{"formula": "ZnInGaO4", "sg": "R3m", "case": "Si on In's site, ordered model, charge +1, no free-carrier scattering, 1e20 defects/cm³", "xc": "r²SCAN + T-matrix and Boltzmann transport", "remark": "this method missed its lab check on dopants that give free carriers; the real, disordered material conducts heat much less well", "⟨τ_ph-def⁻¹⟩ at 0.5 THz (mass difference only) [ns⁻¹]": 0.0085, "⟨τ_ph-def⁻¹⟩ at 1 THz (mass difference only) [ns⁻¹]": 0.12, "⟨τ_ph-def⁻¹⟩ at 1.5 THz (mass difference only) [ns⁻¹]": 0.62, "⟨τ_ph-def⁻¹⟩ at 2 THz (mass difference only) [ns⁻¹]": 1.4, "⟨τ_ph-def⁻¹⟩ at 3 THz (mass difference only) [ns⁻¹]": 12, "⟨τ_ph-def⁻¹⟩ at 4 THz (mass difference only) [ns⁻¹]": 25}
{"formula": "O dangling bond (backed by one Si) with added H near the interface of SiO2 on Si(001) (model 4)", "case": "depth in a-SiO2 = 3.1 Å, relative to interface 2", "xc": "HSE", "remark": "one site in one model", "net spin polarization N↑ − N↓ in charge state 0 [μB]": 0.00}
{"formula": "Ir(PF3)3⁻(g) → Ir(PF3)2(g) + PF3⁻(g)", "xc": "ωB97M-V//ωB97X-D3(BJ)", "remark": "not checked against measurements", "dissociation energy at 0 K [eV]": 5.49}
{"formula": "wurtzite Ga0.75Sc0.25N with oxygen substituted on 6.25% of anion sites and a compensating cation-vacancy concentration of 2.08% of cation sites", "case": "zero external stress, single Ga35Sc12N45O3 SQS cell, concerted ferroelectric switching via layered hexagonal geometry", "xc": "r²SCAN", "remark": "the same calculation in r2SCAN+rVV10 missed its lab check; real films switch at far lower fields", "intrinsic coercive field from the maximum slope of the switching path, forward [MV/cm]": 25.2, "ideal coercive field from the steepest point of the switching energy profile, backward [MV/cm]": 24.5}
{"formula": "aqueous half-reaction [MoO(OH)(H2O)4]²⁺ + H⁺ + e⁻ ⇌ [MoO(H2O)5]²⁺", "xc": "PBE0-D3(BJ)/SMD//B3LYP-D4 with no outer waters", "remark": "the same calculation in ωB97M-V/SMD missed its lab check; the method's mean absolute error on like measurements is 0.38 V", "standard half-cell reduction potential versus SHE [V]": 0.18}
{"formula": "an O vacancy with added 2 F near the interface of amorphous SiO2 on amorphous InGaZnO4", "case": "6.4 Å into the amorphous InGaZnO4 from interface 1", "xc": "r²SCAN", "remark": "one site in one model; not checked against measurements", "total binding energy with respect to 2 isolated F atoms (positive = stable), with the charge state held at 0 [eV]": 9.88}
{"formula": "rutile TiO2 with 2 Al for Ti and 1 O vacancy in 16 formula units", "case": "lowest arrangement found, (101) film clamped to the lattice of RuO2, space group P1", "xc": "r²SCAN+rVV10", "remark": "not checked against measurements; the rutile cell can't hold a distortion that may lower it; for one orientation of the dopants", "mean distance between aluminum and its coordinating neighbours [angstrom]": 1.895, "shortest nearest-neighbour bond length at Al sites [angstrom]": 1.862, "Al effective coordination number": 6, "maximum displacement of aluminum atoms from their ideal sites [angstrom]": 0.07, "mean distance between titanium and its coordinating neighbours [angstrom]": 1.931, "shortest nearest-neighbour bond length at Ti sites [angstrom]": 1.755}
{"formula": "gaseous GaMe2(acac)", "case": "name: (acetylacetonato)dimethylgallium", "xc": "binary-encounter-Bethe (BEB) theory on Hartree-Fock orbitals with an ωB97M-V threshold", "remark": "not checked against measurements", "electron-impact TICS at 10 eV [Å²]": 0.238, "electron-impact TICS at 12 eV [Å²]": 0.796, "electron-impact TICS at 15 eV [Å²]": 2.30, "electron-impact TICS at 20 eV [Å²]": 6.74, "electron-impact TICS at 30 eV [Å²]": 13.8, "electron-impact TICS at 50 eV [Å²]": 20.2}
{"formula": "amorphous In-Zn-O with In:Zn = 1:1", "case": "O atom (of a hydroxyl; neighbours Zn at 2.04 Å (which has 4 O), In at 2.21 Å (6 O), In at 2.25 Å (6 O); H at 1.008 Å; 1.01 Å from the defect) at interstitial H (charge +1; as a hydroxyl; nearest metals In at 2.3 Å, Zn at 2.5 Å, In at 2.6 Å, In at 2.6 Å and In at 2.9 Å), broadened by 1 eV, energy scale aligned to the experimental peak of ZnO", "xc": "LAK with a full core hole on r²SCAN geometries", "remark": "such values missed their lab check; a learned potential made the glass", "O K-edge absorption threshold (taken at a cross-section of 0.25 Mb) [eV]": 533.32, "normalized first moment of the O K-edge XAS spectrum over 528–548 eV [eV]": 539.17, "position of the 1st of 2 absorption peaks at the O K edge [eV]": 538.6, "O K-edge NEXAFS peak energy (2nd peak out of 2) [eV]": 539.9}
{"formula": "hydroxylated m-ZrO2(001) at a bridging OH coverage of 7.5 nm⁻²", "case": "Cl atom (in Cl3Hf; bonded to Hf, and to Zr of the surface; accepting an H bond from O) of the adsorbed product of the step O-H* + HfCl4 → O-HfCl3* + HCl, adsorption density 0.93 nm⁻²", "xc": "r²SCAN+rVV10", "remark": "the product may have lower forms", "interatomic distance between bonded Cl and Hf atoms [angstrom]": 2.43, "length of the Cl-Zr bond to the substrate [angstrom]": 2.90, "H···A distance as acceptor A in O–H···A [angstrom]": 2.40, "z coordinate relative to the highest non-hydrogen atom of the slab without adsorbate [angstrom]": 1.4}
{"formula": "InF3(01-12)", "case": "reaction In* + F* + Zn(C2H5)2(g) → In(C2H5)* + ZnF(C2H5)(g) at a top In atom (originally bonded to 6 F), surface area of 1.17 nm² per cell", "xc": "rev-vdW-DF2//r²SCAN+rVV10", "remark": "not checked against measurements; a state may be metastable", "reaction energy ΔE for taking up the ligand [eV]": 0.02}
{"formula": "TeZn", "sg": "F-43m, No. 216", "case": "slip by 1/2[1-10] on (111), shuffle set, free-hole concentration of 2×10²⁰ cm⁻³", "xc": "r²SCAN", "magnitude of the slip displacement vector [angstrom]": 4.324}
{"formula": "α-cristobalite SiO2(101) with 4.9 single silanols per nm²", "case": "N atom (in CH5AlN; bonded to 2 H and Al; accepting an H bond from O) of the adsorbed product of the step O-AlMe2* + NH3 → O-AlMe(NH2)* + CH4 (earlier: AlMe3 monomer binds at O-H and loses Me as CH4), coverage 0.61 per nm²", "xc": "HSE06 ΔSCF on r²SCAN+rVV10 geometries", "remark": "its lab check passed, but had no case like this; the product may have lower forms", "N 1s XPS binding energy referred to the vacuum level of the surface before adsorption and calibrated to a single measured peak [eV]": 403.97}
{"formula": "polar orthorhombic (Pca21) HfO2 with Ti on 6.25% of the cation sites", "case": "(111) film at +2% biaxial strain, one quasi-random Hf30Ti2O64 cell, single domain, axis 1 the long one and 3 along the polarization as counted from fluorite", "xc": "r²SCAN+rVV10", "remark": "not checked against measurements", "elastic constant C44 [GPa]": 88, "elastic constant C55 [GPa]": 61, "elastic constant C66 [GPa]": 115}
{"formula": "cleavage of the Si-N bond in Si(OH)3-NH2 (a Si3N4 model cluster) by aqueous F⁻", "case": "explicit solvation by 2 further H2O, 1 mol dm⁻³ etchant, by an associative mechanism", "xc": "PBE0-D3(BJ)/SMD//B3LYP-D4", "remark": "this method missed its lab check; the change with temperature is unreliable; ωB97M-V's Si-N barriers are far below those from measured etch rates", "log10 of the Eyring rate constant per bond (s⁻¹) at 80 °C and 1 M etchant": 5.7}
{"formula": "unsupported 8-cation-layer Hf0.5Zr0.5O2 (100) slab cleaved from the tetragonal P42/nmc phase", "case": "Miller indices referred to a 3.6 × 3.6 × 5.2 Å cell, alternating Hf and Zr planes, 5 H2O adsorbed per 37 Å² cell on each surface", "xc": "r²SCAN+rVV10", "remark": "the same calculation in HSE06 missed its lab check; some molecules are loosely bound and turn easily; sensitive to the arrangement of H; the k-mesh can miss a band edge", "E_vac − E_VBM(bulk) on the side with the higher vacuum level [eV]": 6.21, "depth of the bulk valence band maximum below the lower of the two surface vacuum levels [eV]": 5.55}
{"formula": "bare Cu(111)", "case": "reaction [C5H4N]* + HfCp(NMe2)3 → NMe2* + [C5H4N]Hf(C5H5)(NMe2)2* (HfCp(NMe2)3 = (cyclopentadienyl)tris(dimethylamido)hafnium) at a full inhibitor layer of pyridine (bound by pyridine → C5H4N* + ½ H2; 4.7 per nm²), less one molecule per cell,, 1.48 nm² cell", "xc": "r²SCAN+rVV10", "remark": "not checked against measurements; a surface atom is drawn up, over an unknown barrier; from a constrained structure, not a true saddle", "ΔE_TS (vs. separated reactants) [eV]": 2.60, "activation energy E_a referenced to the adsorbed state [eV]": 3.53}
{"formula": "Si(GeH3)(OH)2-GeH3 + HO2⁻ reaction in aqueous solution (Si–Ge bond oxidation, SiGe cluster model)", "case": "multistep oxidation in 1 M etchant with 3 extra explicit solvent waters", "xc": "ωB97M-V/SMD//B3LYP-D4", "remark": "this method missed its lab check; the change with temperature is unreliable; ωB97M-V's barriers for Ge and SiGe are far above those from measured etch rates", "free energy of activation ΔG_act (80 °C, max. rise from reactants or any prior minimum) [kJ/mol]": 35.0, "log10 of the Eyring rate constant per bond (s⁻¹) at 80 °C and 1 M etchant": 7.7}
{"formula": "otherwise clean Si(001)-2×1 with in-plane strain ε∥ = +3.0%", "case": "reaction GeH3* → GeH2* + H* (decomposition of an adsorbed fragment; the group's H moves to a surface Si atom that is two bonds from its site, and its Ge atom bonds to a surface Si atom that is bonded to its site) at the two atoms of one dimer (Si-GeH3 and Si-H), A = 2.51 nm² per surface cell", "xc": "RPBE//r²SCAN+rVV10", "remark": "not checked against measurements; a bare dimer is flat rather than buckled in some state; on this stretched face a flat dimer may be lower", "ΔE_rxn, product at the best site found [eV]": -0.72}
{"formula": "beta-N4Si3", "case": "point defect O(i), charge +1, spin 1/2, about C1 symmetry, nucleus: Si with 4 N at 1.69 to 1.80 Å, 1.8 Å from the atom with the most spin, the lower in isotropic coupling's size of 2 such", "xc": "HSE", "remark": "the isotropic part lacks core polarization", "Si-29 contact hyperfine constant [MHz]": 15.5, "axial spin-dipolar term b of the ²⁹Si A-tensor (A∥ = a_iso + 2b) [MHz]": -0.75}
{"formula": "bare (100) face of TiN", "case": "reaction AlMe2(OiPr) → C5H12AlO* + H* (by C-H scission, with the H going to the surface's N; AlMe2(OiPr) = isopropoxodimethylaluminium), 1.16 nm² slab cell, gas phase at 10 Pa", "xc": "transition-state theory on optB88-vdW//r²SCAN+rVV10", "remark": "r2SCAN+rVV10 missed its lab check on sticking probabilities; the product can fall back, so it assumes a further step that takes 1 s", "log10 of the net turnover frequency in s⁻¹ at 150 °C, neglecting competing reactions": -16.0, "log10 of the net turnover frequency in s⁻¹ at 250 °C, neglecting competing reactions": -13.1, "log10 of the net turnover frequency in s⁻¹ at 350 °C, neglecting competing reactions": -11.1, "log10 of the net turnover frequency in s⁻¹ at 450 °C, neglecting competing reactions": -9.7}
{"formula": "In2O3 (amorphous)", "case": "O atom (bonded to 3 In at 2.00 to 2.14 Å), defect-free, melt-quenched sample 1", "xc": "HSE06 on r²SCAN geometries", "remark": "such values missed their lab check; a learned potential made the glass", "nuclear quadrupole coupling constant C_Q of ¹⁷O [MHz]": 5.64}
{"formula": "gaseous LaI2(OH)", "case": "name: hydroxodiiodolanthanum", "xc": "PBE0-D3(BJ)//ωB97X-D3(BJ)", "remark": "not checked against measurements; probably a little low, as the bonds to iodine come out too short", "VEA [eV]": 1.18, "vertical photodetachment energy of the anion [eV]": 1.34}
{"formula": "sapphire (Al2O3)", "case": "point defect Mn(Al), defect conc. 1E20/cm3, q = +1, 3 unpaired e⁻, excl. free-carrier scattering", "xc": "PBEsol (partly with r²SCAN force constants) + T-matrix and Boltzmann transport", "remark": "the same calculation in r2SCAN missed its lab check on dopants that give free carriers; the defect's scattering is probably a little low; leaves out scattering by the defect's spin or reorientation", "κ_L (⊥ c, 300 K) [W/m-K]": 33.2, "κ_ph(300 K) along c [W/m-K]": 33.9}